First-principles data

Compound & System & Method & Remark & Substitutional carbon energy relative to the most stable carbon state there [eV] & Energy penalty for interstitial occupancy by C relative to its most stable state there [eV] \\
\hline
C interface diffusion at the Mo(110) ∥ TaN(0001) CSL interface (WC-type TaN, Ta termination) & near-coincidence 15:14 cell, rotated through 0.4°, TaN layer under 1.4% and -0.7% in-plane strain & DFT (r2SCAN) & this method missed its lab check; an idealized interface & 3.18 & 0.00 \\